DFT results

Calculations on the strontium hafnium telluride SrHfTe3 [#12] (at a temperature of 300 K) with r2SCAN+rVV10 yield a 50% thermal conductivity accumulation frequency at 100 nm grain size of 34 cm-1 and a 90% thermal conductivity accumulation frequency at 100 nm grain size of 104 cm-1.